Simulation summary

DFT (r2SCAN) gives L21 Au2ZrIn a magnetization M of 0.00 μB per atom.

r²SCAN+U gives triclinic Na4MnO4 in P-1 (remark: the magnetic order is undecided) a magnetization M of 0.33 μB per atom.

DFT (r2SCAN) predicts that tetragonal double perovskite Sr2CdWO6 in I4/m has a magnetization M of 0.00 μB per atom.

r²SCAN+rVV10 predicts that tetragonal beryllium telluride in P4/nmm has a magnetization M of 0.00 μB per atom.

r²SCAN+rVV10 gives orthorhombic Zn2TaN3 in Pmc21 a magnetization M of 0.00 μB per atom.

r²SCANh gives tetragonal Ag8HgCd15Al8S32 in I-4 a magnetization M of 0.00 μB per atom.

r²SCAN+rVV10 predicts that triclinic Ag2HgSnTe2Se2 in P1 has a magnetization M of 0.00 μB per atom.

DFT (r2SCAN) gives trigonal NaLaP2S6 in P-31c a magnetization M of 0.00 μB per atom.

DFT (r2SCAN) gives hexagonal TaFeGe in P-62m a magnetization M of 0.00 μB per atom.

DFT (r2SCAN) gives triclinic AuIn3O6 in P-1 a magnetization M of 0.00 μB per atom.

hybrid DFT (HSE06) predicts that orthorhombic LiAg3Ta12O32 in P222 has a magnetization M of 0.00 μB per atom.

r²SCAN0 predicts that triclinic Y8Al7SbO24 in P-1 has a magnetization M of 0.00 μB per atom.